formula, system, functional, remark, result
amorphous indium-gallium oxide (2:1 In:Ga), "Ga atom (bonded to 5 O; 3.77 Å from the defect) at an O vacancy (charge +2; the missing O was bonded to 4 In; nearest metals In at 2.3 Å, In at 2.3 Å, In at 2.5 Å, In at 2.7 Å and Ga at 3.8 Å)", r2SCAN, "not checked against measurements; a learned potential made the glass; without the cell's charged background, about 0.2 eV higher per unit of positive charge; with the core hole its sign may differ", "ΔEB(Ga 1s, initial state) with respect to the pristine-film Ga average -0.05 eV; Ga 1s BE shift (initial state only, same atom, defective minus pristine) 0.03 eV"
unsupported 6-cation-layer ZrO2 (001) slab cleaved from the monoclinic P21/c phase, "2×1 cell, bare faces, 1 calcium in place of zirconium and 1 oxygen vacancy per 54 Å² cell, dopants in the middle layers", LDA on r2SCAN+rVV10 geometries, not checked against measurements; the doped film is only metastable, Ca solution energy with rock-salt CaO as the Ca source and monoclinic ZrO2 as the sink 0.951 eV per Ca; absolute change on doping in the vacuum-level difference between the two faces 0.41 eV